According to r2SCAN meta-GGA, an O vacancy occupied by a single H atom in amorphous In-Ga-Zn-O (In:Ga:Zn = 4:1:1) (total charge -1, r(In–H) = 1.77 Å, r(H···O) = 2.64 Å to the nearest O) (remark: a learned potential made the glass; this method's wavenumbers just missed their lab check) has a frequency of the highest harmonic H mode of 1563 cm-1 and a QB(H) of -0.42 e.

At the PBEsol + Boltzmann transport with a constant mean free path level, ZrNiSi (space group No. 62) (crystal structure from r2SCAN, cell edges b, a, c in order of increasing length) (remark: the same calculation in r2SCAN missed its lab check) shows an ordinary Hall coefficient R0 at 295 K in a weak field parallel to a (negative for electron-like carriers) of -92.8 ×10⁻¹⁰ m³/C, an initial slope dρ_H/dB of the ordinary Hall resistivity for B ∥ b at 295 K (negative if electron-like) of -7.56 ×10⁻¹⁰ m³/C, a low-field ordinary RH (295 K, H ∥ c) of 36.1 ×10⁻¹⁰ m³/C and a direction-averaged initial slope dρ_H/dB of the ordinary Hall resistivity at 295 K (negative if electron-like) of -21.4 ×10⁻¹⁰ m³/C.

According to ωB97M-V//ωB97X-D3(BJ), gaseous BiBr (name: bismuth monobromide) has a change in cation energy upon geometry optimization from the neutral structure of -0.07 eV and a ΔE_relax (anion, neutral geometry → anion geometry) of -0.12 eV.

According to ωB97M(2)//PBE0-D3(BJ), the gas-phase reaction InH2(OEt) → InH2(OH) + C2H4 (remark: not checked against measurements) has a heat of reaction at 298 K (ΔH, negative if exothermic) of 53.0 kJ/mol.

At the ωB97X-D3(BJ) level, gaseous Ru(SiH3)Cl(CO)3 shows a dipole moment μ of 2.77 D.

At the optB88-vdW//rev-vdW-DF2 level, Al(CH₃CH(CH₂)CH₃)3 adsorbed on the Al-terminated Al₃Ti(110) surface (remark: the same calculation in rev-vdW-DF2 missed its lab check) shows an Ead (negative = bound) of -1.21 eV and a formation energy referenced to solid Al and gas-phase CH₄ and H₂ of 6.37 eV.

According to r2SCAN meta-GGA, the twin boundary on (101̄5) in WC-type TaN (remark: not checked against measurements) has a separation energy per unit area with respect to the crystal's relaxed free surfaces of 5.19 J/m² and a Griffith work of fracture of the perfect crystal on the boundary planes of 7.74 J/m².

According to rev-vdW-DF2, substitutional Os on the Pt site in freestanding 1T-PtSe₂ monolayer has an equilibrium charge state at midgap of 0.00 e.

According to r²SCAN-D4//rev-vdW-DF2, solid Ga(CH6N2)(Me)3 (CH6N2 has SMILES CNN) (P21/c phase, molecular solid, 4 formula units in each primitive cell) (remark: the same calculation in rev-vdW-DF2 missed its lab check on differences between like compounds; melting and decomposition are ignored; this method overstates metal-organics' vapor pressures, on average over tenfold) has a log10 VP (Pa, 25 °C) of 0.8, a log10 VP (Pa, 75 °C) of 2.9, a log10 VP (Pa, 125 °C) of 4.5 and a temperature at which the vapour pressure of the solid reaches 1 Torr of 327 K.

At the r2SCAN meta-GGA level, the vacancy–phosphorus complex (Vac_O–P_Si) in hafnon (hafnium orthosilicate) (most favourable atomic arrangement for each defect charge) (remark: not checked against measurements) shows an Ω_rel for q = +1 with EF at the valence-band maximum of -3.9 Å³, a defect relaxation volume in charge state +1 at EF = E_CBM of 0.1 Å³, a change in formation energy per unit tensile biaxial strain in the (001) plane for charge state +1 with the Fermi level at the valence band maximum of 32 meV/%, a dE_f/dε for uniaxial stress ∥ [100] (ε > 0 in tension, q = +1, EF = E_VBM, min. over orientations) of 5 meV/% and a strain coefficient of the formation energy (tension positive) for uniaxial loading along [100] with free lateral relaxation, most positive over orientations, charge +1, Fermi level at EV of 26 meV/%.

At the r2SCAN meta-GGA level, Ge-doped t-Hf₀.₅Zr₀.₅O₂ (P42/nmc, 9.38% Ge on cation sites) (unstressed, disorder represented by a single Zr₁₅Hf₁₄Ge₃O₆₄ quasirandom cell) (remark: the same calculation in r2SCAN+rVV10 missed its lab check) shows a ΔE relative to the polar Pca2_1 phase of -15.6 meV per formula unit.

At the LAK on r²SCAN geometries level, an O atom (neighbours Ga at 1.91 Å (which has 5 O), In at 2.23 Å (6 O), In at 2.47 Å (6 O), In at 2.50 Å (6 O), In at 2.52 Å (5 O); 2.79 Å from the defect) at interstitial H (charge -1; as H on metal; nearest metals In at 1.8 Å, In at 2.2 Å, Ga at 2.3 Å, In at 2.6 Å and Ga at 3.5 Å) in amorphous In-Ga oxide (In:Ga = 2:1) (remark: such values missed their lab check; a learned potential made the glass; usually not the lowest form at this charge) shows a ¹⁷O NMR quadrupolar coupling parameter C_Q of -3.15 MHz and a ηQ of 0.86.

According to r²SCAN-D4//rev-vdW-DF2, solid Rh(C5Me5)(cod) (hypothetical P21/c molecular crystal with 4 formula units in the primitive cell, packing taken from the Co analog) (remark: the same calculation in rev-vdW-DF2 missed its lab check on differences between like compounds; melting and decomposition are ignored; this method overstates metal-organics' vapor pressures, on average over tenfold; a very soft mode may overstate the entropy and pressure) has a log10 VP (Pa, 25 °C) of -0.5, a log10 VP (Pa, 75 °C) of 1.9, a log10 VP (Pa, 125 °C) of 3.7, a log10 VP (Pa, 175 °C) of 5.1 and a temperature at which the vapour pressure of the solid reaches 1 Torr of 353 K.

According to PBE0-D3(BJ)//ωB97X-D3(BJ), the gas-phase dissociative ionization e⁻ + B(CH2tBu)Cl2 → BCl2⁺ + CH2tBu + 2 e⁻ (remark: not checked against measurements) has a 0 K thermochemical limit for the reaction of 11.69 eV.

At the transition-state theory on optB88-vdW//r²SCAN+rVV10 level, bis(ethylcyclopentadienyl)ruthenium adsorbed on a full inhibitor layer of acetic acid (bound by AcOH → C2H3O* + O* + ½ H2; 3.9 per nm²), less one molecule per cell, on clean (110) surface of molybdenum (in-plane cell area 1.54 nm²) (remark: not checked against measurements; with estimated vibrations) shows an Arrhenius desorption activation energy of the intact molecule at 250 °C of 1.25 eV, a log10 of the molecular desorption rate constant in s⁻¹ at 150 °C of 3.3, a log10 of the molecular desorption rate constant in s⁻¹ at 250 °C of 6.2 and a log10 of the molecular desorption rate constant in s⁻¹ at 350 °C of 8.1.

At the harmonic transition-state theory on rev-vdW-DF2 level, the reaction Al(CH3CH(CH2)CH3)(EtCp)* → Al(EtCp)* + CH3CH(CH2)CH3* on Al/Ir-terminated IrAl(110) (remark: this method missed its lab check on barriers; a much lower path may exist) shows a log10 k_fwd (s⁻¹) at 200 °C of -3.2, a log10 k_fwd (s⁻¹) at 300 °C of -0.1, a log10 k_fwd (s⁻¹) at 400 °C of 2.0 and a log₁₀(k_−1/s⁻¹), reverse step, per site with θ = 1 for each reacting adsorbate, T = 300 °C of 0.6.

According to LAK + Landauer transport, the asymmetric 68° boundary between (2̄ 1 1 3)- and (2̄ 1 1 8̄)-terminated grains of hcp Ru (remark: the same calculation in r2SCAN missed its lab check) has an AR of 0.684 fΩ m², a mean electron reflection probability for incidence from the (2̄ 1 1 3) grain of 54.6 %, a mean electron reflection probability for incidence from the (2̄ 1 1 8̄) grain of 54.2 % and a conductance per area from the Landauer formula of 0.7958 ×10¹⁵ S/m².

At the r²SCAN + spin-orbit coupling level, Cu₅Sn₂Te₇ (space group No. 5) (r2SCAN-relaxed structure, b < c < a) (remark: without dispersion, so weakly bound layers or chains may lie too far apart) shows a resistivity times electron mean free path (same λ for all states, from the directional mean of the conductivity) of 50.0 ×10⁻¹⁶ Ω m².

According to PBEsol on r²SCAN geometries, the I1 stacking fault on (0001) in InN (space group P63mc) (remark: not checked against measurements) has a fault energy per unit area of 34.4 mJ/m².

At the B2GP-PLYP-D3(BJ)//ωB97X-D3(BJ) level, gas-phase TaF₂Cl₂ fragmenting into TaF₂Cl and atomic chlorine (remark: not checked against measurements) shows a D_0 of 4.23 eV.

According to ωB97M-V//ωB97X-D3(BJ), the gas-phase dissociative electron attachment e⁻ + Si(iPr)F3 → Si(iPr)F2⁻ + F (remark: not checked against measurements) has a 0 K thermochemical limit for the reaction of 5.25 eV.

According to PBEsol ΔSCF on r²SCAN+rVV10 geometries, a surface Al atom (bonded to 3 O, and to N of the adsorbate; 0.3 Å above the adsorbate-free surface's top heavy atom) beside intact adsorbed aniline on bare, unpassivated (0001) surface of the α polymorph of Al₂O₃ (areal coverage of 0.73 per square nanometer) has a XPS chemical shift of Al 2p3/2 from the substrate component of -0.15 eV.

According to RPBE on r²SCAN geometries, Si in solid solution in Ta₂N (tantalum heminitride) (space group No. 162) (chemical-potential range limited by precipitation of the pure elements or by vacancies forming spontaneously, without other compounds as competing phases) (remark: not checked against measurements) has an equilibrium activation energy for diffusion by the interstitial mechanism, relative to its most stable site (Ta-rich limit) of 4.18 eV and an equilibrium activation energy for diffusion by the interstitial mechanism, relative to its most stable site (N-rich limit) of 4.59 eV.

According to rev-vdW-DF2, the reaction 1/2 [RhCl(CO)2]2(g) + 1/2 HCOOH(g) → Rh(s) + 1/2 CO2(g) + 2 CO(g) + HCl(g) (remark: this method missed its lab check, putting depositions too far uphill) has a ΔE_rxn (electronic) of 1.60 eV, a reaction free energy ΔG(T = 200 °C, pi = 1 bar for each gas) of -0.22 eV, a reaction free energy ΔG(T = 300 °C, pi = 1 bar for each gas) of -0.56 eV and a reaction free energy ΔG(T = 400 °C, pi = 1 bar for each gas) of -0.89 eV.